DFT results

Tl2Mn3Cl8 [C2/m] | HSE06 | calculated band gap: 4.75 eV
Ba5Rh2Zn5 [C2/m] | r²SCAN | calculated band gap: 0.00 eV
strontium magnesium nitride (SrMg2N2) [P-3m1] | HSE06 | calculated band gap: 2.91 eV
Ag3GeBr2F6 [C2/m] | HSE06 | calculated band gap: 0.00 eV
K3SbO4 [P2/c] | HSE06 | calculated band gap: 3.72 eV
C9H10N2S2 [P-1] | HSE06 | calculated band gap: 3.07 eV
PrAsSe [P4/nmm] | HSE06 (remark: 4f levels left out) | calculated band gap: 0.00 eV
AgSnSb [F-43m] | r2SCAN+rVV10 | calculated band gap: 0.00 eV
neptunium tin chloride (NpSnCl5) [P21/m] | HSE06 | calculated band gap: 3.01 eV
hafnium tribromide (HfBr3) [P63/mcm] | HSE06 | calculated band gap: 0.00 eV
Ag3MnBr2F6 [C2/m] | r2SCAN+U | calculated band gap: 0.00 eV
Ba2CaF8 [C2/m] | HSE06 | calculated band gap: 0.00 eV
lithium zinc fluoride (LiZn2F5) [Cmcm] | r²SCAN | calculated band gap: 4.79 eV
copper aluminum telluride (Cu3AlTe4) [P-43m] | HSE06 | calculated band gap: 0.00 eV
gadolinium rhodium telluride (GdRhTe) [F-43m] | HSE06 | calculated band gap: 0.79 eV
barium silver cadmium fluoride (BaAgCd2F8) [P-1] | HSE06 | calculated band gap: 3.03 eV